Computed values

orthorhombic Cs₄K₂Rb₂SeS₃ in Fmm2, no. 42 | r2SCAN+rVV10+SOC (remark: doubtful: it includes the strain energy of another functional's geometry) | energy of mixing from Cs2KRbS2 and Cs2KRbSe2 in the P-4m2 structure: 1.598 meV/atom